First-principles data

r2SCAN run on YSiB (P-6m2) finished: shortest Si–B distance = 2.05 Å, shortest Y–Si distance = 2.91 Å
r2SCAN run on TbHS (P-6m2) finished: shortest Tb–H distance = 2.17 Å, shortest Tb–S distance = 2.87 Å
r²SCAN+U run on Li3FeSiO5 (Pna2_1) finished: shortest Si–O distance = 1.61 Å, shortest Fe–O distance = 1.85 Å, shortest Li–O distance = 1.89 Å
r²SCAN+rVV10 run on C22H17N (C2) finished: shortest C–H distance = 1.08 Å, shortest C–N distance = 1.38 Å, closest C–C contact distance = 1.39 Å
r2SCAN run on MnPd5Al (P4/mmm) finished: shortest Pd–Al distance = 2.48 Å, shortest Mn–Pd distance = 2.76 Å, closest Pd–Pd contact distance = 2.76 Å
r2SCAN run on Mg3Pd7 (C2/m) finished: shortest Mg–Pd distance = 2.65 Å, closest Pd–Pd contact distance = 2.75 Å
r²SCAN+rVV10 run on BaCeCuTe3 (Cmcm) finished: shortest Cu–Te distance = 2.64 Å, shortest Ce–Te distance = 3.11 Å, shortest Ba–Te distance = 3.47 Å
r2SCAN run on AgSiF6 (P-1) finished: shortest Si–F distance = 1.65 Å, shortest Ag–F distance = 2.12 Å
r2SCAN run on CaAg10Ga2 (Fmmm) finished: closest Ag–Ag contact distance = 2.67 Å, closest Ga–Ga contact distance = 2.67 Å, shortest Ag–Ga distance = 2.70 Å, shortest Ca–Ag distance = 3.32 Å
r2SCAN run on HfMnIn5 (P4/mmm) finished: shortest Mn–In distance = 2.76 Å, closest In–In contact distance = 3.03 Å, shortest Hf–In distance = 3.14 Å
r²SCAN+U run on Ba2CuMgSb2F14 (P-1) finished: shortest Cu–F distance = 1.86 Å, shortest Mg–F distance = 1.91 Å, shortest Sb–F distance = 2.01 Å, shortest Ba–F distance = 2.49 Å
r2SCAN run on Y4InSnN2 (P-6m2) finished: shortest Y–N distance = 2.43 Å, shortest Y–Sn distance = 3.24 Å, shortest Y–In distance = 3.30 Å